First-principles data

As₄In₅P in R3m / PBE / E_f: -0.2 eV atom⁻¹
WC-type molybdenum phosphide / PBEsol (remark: doubtful: it includes the strain energy of another functional's geometry) / E_f: -0.8 eV atom⁻¹